First-principles data

Formula	Case	Theory	Remark	Eth (thermochemical, 0 K) [eV]
gas-phase dissociative electron attachment e⁻ + ZrCl4(NHMe2) → ZrCl3(NHMe2)⁻ + Cl	-	PBE0-D3(BJ)//ωB97X-D3(BJ)	not checked against measurements; a ground state's spin is unsure	4.01
dissociative electron capture by gaseous Ru(O)H₂ to give Ru(O)H⁻ and atomic hydrogen	-	CCSD(T)//ωB97X-D3(BJ)	not checked against measurements; some of this molecule's thresholds have a large triples correction; a ground state's spin is unsure	1.33
the gas-phase dissociative ionization e⁻ + Ru(Me-amd) → Ru⁺ + Me-amd + 2 e⁻	Me-amd: N,N'-dimethylacetamidinato	ωB97M-V//ωB97X-D3(BJ)	not checked against measurements; a ground state's spin is unsure; an atom's spin-orbit lowering may be too small	9.85
OH⁻ + GeCl₃ fragmentation channel in DEA to gaseous GeCl₃(OH)	-	r2SCAN-D4//ωB97X-D3(BJ)	not checked against measurements	2.34